compound, space group, case, method, remark, result
a-SiO2 surface at a coverage of 4.1 F nm⁻², -, "etch step (*O)SiF3 + *Si-F → *O-*Si + SiF4(g) (SiF4 leaving, with a neighbour's F; once the site has reacted with 2 HF), at the silicon atom originally bound to fluorine at 1.56, 1.57 and 1.57 Å and to oxygen at 1.60 Å, with the 1.60 Å bond being cleaved, 1.45 nm² slab model", transition-state theory on HSE06-D3(BJ)//r2SCAN+rVV10, "r2SCAN+rVV10 missed its lab check on barriers; one patch of a glass that a learned potential made; one site of one small amorphous model; the surface is metastable, as it has a lower form", log10 of the rate constant of crossing the barrier in s⁻¹ (25 °C) -48.1; log10 of the rate constant of crossing the barrier in s⁻¹ (250 °C) -22.6; log10 of the rate constant of crossing the barrier in s⁻¹ (600 °C) -9.1
clean NiAl(110) surface, -, "C atom (in a molecule with no bond to the surface; bonded to 3 H and N; C-N 1.45 Å; one of 2 alike) of intact adsorbed Ta(NMe2)5, adsorbate coverage of 1.08 per nm²", r2SCAN+rVV10, -, shortest bond length C-H 1.09 Å; longest bond length C-H 1.10 Å; height above the adsorbate-free surface's top heavy atom 7.7 Å
Cl loss from SiCl4* to give SiCl3* and Cl* on the Si-terminated (110) facet of Mo3Si already carrying 14.8 F adatoms per nm², -, cell cross-section 1.35 nm^2, RPBE//rev-vdW-DF2, "the layer has a lower arrangement that the search missed; the barrier may be too high, as the path starts above the reactants' lowest state; the surface itself rearranges; the layer rearranges into a higher form than its reference, and a lower one may exist; may include a further rebuilding of the surface; no saddle was found on the path; the clean surface's value is doubtful", "energy of the proposed path's top less that on the clean surface, both relative to the gas 2.80 eV"
theta-Al2O3, -, "Hf substitutional on Al paired with a Mg substitutional on Al (Hf_Al–Mg_Al), charge -1, spin 1/2, on the Al site with 6 O at a mean 1.93 Å and the Al site with 6 O at a mean 1.93 Å, about C1 symmetry, nucleus: Mg with 6 O at 1.97 to 2.19 Å, part of the defect, 3.15 Å from the atom with the most spin", r2SCAN on HSE06 geometries, -, quadrupole coupling eQVzz/h of ²⁵Mg 6.46 MHz; net spin on the atom (in its Voronoi cell) 0.000 electrons
monoclinic HfO2, P21/c, "In on Hf's site next to Lu on Hf's site, charge -1, spin 1/2, about C1 symmetry, nucleus: O with 2 Hf at 2.01 to 2.13 Å and 1 In at 2.11 Å, 2.85 Å from the atom with the most spin", DD-PBE0 on HSE06 geometries, this charge is never the stable one, isotropic ¹⁷O hyperfine coupling a -6.11 MHz; axial ¹⁷O hyperfine coupling b (A∥ = a + 2b) -5.87 MHz; quadrupole coupling eQVzz/h of ¹⁷O -2.34 MHz; net spin on the atom (in its Voronoi cell) 0.032 electrons
β-Si3N4(0001) with NH2 at 6.0 × 10¹⁴ cm⁻² and NH at 6.0 × 10¹⁴ cm⁻², -, "reaction N-H* + Ti(OEt)4 → N-Ti(OEt)3* + EtOH (first ligand exchange), slab area 1.50 nm² per cell", HSE06-D3(BJ)//r2SCAN+rVV10 with a ωB97M-V cluster correction, r2SCAN+rVV10 missed its lab check on barriers, "activation barrier (from the adsorbed state) 0.79 eV; transition-state energy (relative to the separated reactants) -0.37 eV; reverse barrier (from the adsorbed products) 0.29 eV; overall barrier (largest rise from any state to a later one, desorption included) 1.08 eV"
amorphous In-Zn oxide (In:Zn = 1:3), -, "O atom (bonded to 2 In and 2 Zn; 1.93 Å from the defect) at an O vacancy (charge +2; the missing O was bonded to 3 In and 1 Zn; nearest metals In at 2.0 Å, Zn at 2.3 Å, In at 2.4 Å, In at 2.7 Å and In at 3.5 Å)", DFT-r2SCAN, "not checked against measurements; a learned potential made the glass; includes a lasting rearrangement of the glass; without the cell's charged background, about 0.2 eV higher per unit of positive charge; with the core hole its sign may differ", initial-state O 1s binding-energy shift (relative to its element's mean in the defect-free film) 0.19 eV; initial-state O 1s binding-energy shift (relative to the same atom without the defect) 0.43 eV
reaction Pt(MeCp)(CH3)3(g) + 3/4 HCHO(g) → Pt(s) + cyclo[C(CH2)CHCHCHCH](g) + 3/2 C2H2(g) + 3/4 CO(g) + 17/4 H2(g), -, -, CCSD(T) with measured sublimation enthalpies, -, reaction enthalpy at 298 K 3.87 eV
Ni2Al3, "P-3m1, No. 164", "Cl at an interstitial site (Cl_i), lowest-energy site, Cl referenced to gas-phase Cl2", RPBE on rescaled r2SCAN geometries, "not checked against measurements; the lowest interstitial has a host atom off its site, which may take a high barrier to reach; in the undisturbed crystal it would dissolve less, bind to vacancies much more strongly and perhaps move faster", solution energy (without zero-point energy) 2.03 eV; solution energy (with zero-point energy from r2SCAN) 2.05 eV
TS2 for Sn–O cleavage in Sn(OH)F2-OSn(OH)3 (SnO2 cluster model) by HF + H3O⁺ in water, -, "3 further explicit waters, etchant at 1 mol/L, its parts already together, a path on which the metal first binds the new group; at this point: Sn-O breaks", ωB97M-V/SMD//B3LYP-D4, -, Sn-O Wiberg bond order (bond to the leaving group) 0.12; intrinsic atomic orbital charge on the central Sn 2.08 e; intrinsic atomic orbital charge on the leaving O -0.86 e
Ir(hfac)(CO)2* → Ir(CF3C(O)CC(CF3)O)(CO)2* + H* step on an iridium(211) surface precovered with 7.7 oxygen atoms per nm², -, "1.82 nm² cell, hfac: hexafluoroacetylacetonate", optB88-vdW//rev-vdW-DF2, "the same calculation in rev-vdW-DF2 missed its lab check on clean surfaces' barriers; the barrier may be far too high, as the path may not begin at the reactant's lowest pose; it binds differently on the clean surface", "energy of the transition state less that on the clean surface, both relative to the gas 3.84 eV"
"In-Ga-Zn oxide (amorphous, 10:1:1 metal atomic ratio)", -, "H atom (of a hydroxyl; nearest O at 0.979 and 1.93 Å; its O has Zn at 2.00 Å (which has 5 O), In at 2.26 Å (6 O), In at 2.33 Å (6 O)) at an O vacancy holding two H (charge +2; as one H on metal and a hydroxyl; the missing O was bonded to 3 In and 1 Ga; nearest metals Ga at 1.8 Å, In at 2.2 Å, In at 2.5 Å, In at 2.8 Å and In at 3.6 Å)", HSE06 on r2SCAN geometries, "such values missed their lab check, which had only other elements; a learned potential made the glass; includes a lasting rearrangement of the glass", quadrupole coupling C_Q of ²H 0.252 MHz; field-gradient asymmetry η 0.04